Simulation summary

According to HISS, H_i near the SiO2/Si(001) interface in model 3 (0.5 Å into the amorphous SiO2 from interface 1, bonded to 1 Si at charge +1, bonded to 1 Si at charge -1, Fermi level at the VBM of Si, against H2 molecules) (remark: one site in one model; not checked against measurements) has a formation energy (charge +1) of -0.66 eV and a formation energy (charge -1) of 2.48 eV.

At the r²SCAN level, F at an interstitial site in amorphous In-Zn oxide (In:Zn = 1:2 at. ratio) (site where it relaxes to a fluoride ion in the -1 charge state, d(F–Zn) = 2.02, 2.13, 2.48 Å, E_F = E_C, μ_F = ½E(F2)) (remark: a learned potential made the glass; not checked against measurements; one site in one model) shows a formation energy (charge -1) of -3.03 eV.